DFT results

TaNbC [P3m1] / RPBE / cell volume per atom 14.3 A^3/atom
YSc2P3 [P4/mmm] / DFT-r2SCAN / cell volume per atom 20.3 A^3/atom
SnHg4SeTe4 [R3m] / PET-OMAD-S (machine-learned potential) / cell volume per atom 26.7 A^3/atom
WC-type molybdenum monocarbide / DFT (LDA) / cell volume per atom 10.0 A^3/atom